First-principles data

Experiment gives undoped MgSe (zinc blende, F-43m) a band gap of 4.05 eV (300 K). HSE06 predicts that a P atom occupying a Mg lattice site in rock-salt MgSe (Fm3̄m, No. 225) (1 out of 16) (remark: doubtful) has a computed max. energy gap near EF of 1.282 eV.
HISS gives a Pb atom occupying an Al lattice site (site 1 of 2) in MnAl₃ (I4/mmm, No. 139) (1 out of 27) an average DOS within approximately ±0.4 eV of the Fermi level of 0.315 states/eV per atom, a spin polarisation near the Fermi level of -7.17 %, a total magnetic moment per cell of 29.75 μ_B and a highest spin moment of any atom of 3.856 μ_B.
mBEEF gives a N atom occupying a S lattice site (site 3 of 4) in TiSn₃S₈ (P3̄m1, No. 164) (1 out of 24) (remark: doubtful: it includes the strain energy of another functional's geometry) an energy of substitution of 2.62 eV.
PBEsol predicts that a neutral Ga-on-Si antisite in Pt2GaSi (P21/m) (32-atom cell) has an average DOS within approximately ±0.4 eV of the Fermi level of 0.244 states/eV per atom.